Computed values

With PBEsol on rescaled r2SCAN geometries, we obtain for the bound H–vacancy pair, with the vacancy on the Al site, in NiAl (No. 221) (H with 2 Ni and 2 Al neighbors, one Ni having left its site to become an antisite on the Al sublattice) (remark: not checked against measurements; the lone vacancy reconstructs, with one Ni atom moved from its own site to a site of Al) a vacancy trapping energy of interstitial hydrogen neglecting zero-point energy (positive when trapping is favorable) of 0.64 eV and a H–vacancy binding energy (relative to interstitial H, positive for attraction, with r2SCAN ZPE correction) of 0.63 eV.

With rev-vdW-DF2//r2SCAN+rVV10, we obtain for the reaction SiMe2(NMe2)2 → SiMe2(NMe2)* + NMe2* (SiMe2(NMe2)2 = bis(dimethylamino)dimethylsilane) on amorphous Ta2O5 surface with an OH density of 4.7 nm⁻² (A = 1.27 nm² per cell) (remark: r2SCAN+rVV10 missed its lab check on barriers; one patch of a glass that a learned potential made; the slab has a lower form) a ΔE‡ (from the adsorbed state) of 0.96 eV and a saddle-point energy relative to the isolated reactants of -0.28 eV.

Calculations on the gas-phase dissociative electron attachment e⁻ + AlH3(PH3) → AlH2(PH3) + H⁻ with B2GP-PLYP-D3(BJ)//ωB97X-D3(BJ) (remark: not checked against measurements) yield a thermodynamic threshold (T = 0 K) of 3.01 eV.

With ωB97M-V//ωB97X-D3(BJ), we obtain for the reactant complex of the gas-phase ligand exchange TaBr5 + AlI3 → TaBr4I + AlBrI2 (singlet) (remark: not checked against measurements) an enthalpy minus the summed enthalpies of the isolated reactants, all at 298 K of -48.2 kJ/mol.

Calculations on the SiH3⁺ + OH + 2e⁻ channel in electron ionization of gas-phase SiH3(OH) with CCSD(T)//ωB97X-D3(BJ) (remark: not checked against measurements) yield a thermodynamic threshold (T = 0 K) of 13.34 eV.

With r²SCAN, we obtain for N_O in amorphous In-Ga-Zn-O (In:Ga:Zn = 2:1:1) (O site with Zn–O = 1.97 Å and In–O = 2.16, 2.18, 2.26 Å before defect formation) (remark: a learned potential made the glass; not checked against measurements, and a related check on crystals missed; one site in one model) a transition level (+/-) above Ev of 0.50 eV.

Calculations on a vacancy of Sn beside a vacancy of S in free-standing monolayer 1T-SnS2 with rev-vdW-DF2 (remark: an unsure charge correction; such values missed their lab check) yield a transition level (0/2-) above Ev of 1.89 eV, a transition level (0/2-) below Ec of -0.41 eV and an ε(0/-2) − E_vac of -5.05 eV.

Calculations on Hf0.5Zr0.5O2 + 9.38 at.% Y + 9.38 at.% P (cation basis), orthorhombic Pbca, antipolar (zero external stress, random alloy modelled by one Hf13Zr13Y3P3O64 SQS) with r2SCAN+rVV10 yield a cell volume normalized per cation site of 34.40 Å³.